Computed values

formula; space group; case; method; remark; result
Pb2ZrTiO6; P4/mmm; -; GGA-PBE; doubtful; direction-averaged hole mass mh (harmonic mean) 1.673 m_0
InScY4N6; P-6m2, no. 187; -; rVV10; -; direction-averaged hole mass mh (harmonic mean) 0.256 m_0
CsCuH2O2; C2, no. 5; -; r²SCAN; doubtful; direction-averaged hole mass mh (harmonic mean) 4.852 m_0
Cu2WS2Se2; -; 2D slab; GGA-PBE; -; direction-averaged hole mass mh (harmonic mean) 0.520 m_0
Sc5In2N7; I4/mmm; -; r²SCAN; doubtful; direction-averaged hole mass mh (harmonic mean) 0.532 m_0
magnesium germanium nitride; P2_1/c, no. 14; (010) biaxial strain, ε = -2%; revTPSS; -; "direction-averaged hole mass mh (harmonic mean) 0.813 m_0; energy relative to the unstrained structure 8.069 meV atom⁻¹; direction-averaged in-plane stress σip (positive for tension) -3.209 GPa"
ScAlN2; R3m; +0.75% biaxial strain in the (10-10) plane; mBJ; doubtful: the k-points may have missed a band edge, or a crossing of bands; direction-averaged hole mass mh (harmonic mean) 2.507 m_0
HfZr2SiO8; C2/m, no. 12; -; GGA-PBEsol; -; direction-averaged hole mass mh (harmonic mean) 2.399 m_0